Calculated properties

| compound | method | remark | E_seg relative to the most stable bulk Ru site (negative = bound) [eV] |
|---|---|---|---|
| diffusion of W along the (11-23)[1-100] symmetric tilt GB in hcp Ru | RPBE | the same calculation in r2SCAN missed its lab check | -0.27 |